Simulation summary

Task: estimate the LDA result for C15 ZrZn2 in Fd-3m.
Answer: N(E) within ~0.2 eV of E_F 1.263 states/eV per atom

Q: What does PBEsol give for W2Ru5Co in Amm2 (remark: doubtful: the average over energy may be far from the value at the Fermi level itself, and can even change the other way)?
A: The N(E) within ~0.2 eV of E_F is 0.898 states/eV per atom.

Q: What does BEEF-vdW give for the Mg-Zr-Hg compound MgZrHg in P4/nmm?
A: The N(E) within ~0.2 eV of E_F is 0.641 states/eV per atom, the VRH Young's modulus is 79.05 GPa, the stiffness matrix element C11 is 111.7 GPa, the stiffness matrix element C12 is 28.53 GPa, the stiffness matrix element C13 is 49.11 GPa and the stiffness matrix element C33 is 77.64 GPa.

Q: What does r²SCAN give for the Y-Zr-Co compound YZr2Co2 in I4/mmm?
A: The N(E) within ~0.2 eV of E_F is 0.621 states/eV per atom.

Q: What does rMS-RPBEl give for the Au-Mg compound Au3Mg4 in I4/mmm?
A: The N(E) within ~0.2 eV of E_F is 0.310 states/eV per atom.

Task: estimate the r²SCAN result for the Ba-Co-Sn compound BaCo2Sn2 in I4/mmm (on the lattice of BaCo2Ge2).
Answer: N(E) within ~0.2 eV of E_F 0.423 states/eV per atom

Task: estimate the LDA result for Ta2MoSe4Te2 in P3m1 (+4.5% biaxial strain in the (0001) plane).
Answer: N(E) within ~0.2 eV of E_F 0.671 states/eV per atom

Q: What does vdW-DF-cx give for scandium indium telluride (Sc4In3Te) in Cmmm?
A: The N(E) within ~0.2 eV of E_F is 0.744 states/eV per atom.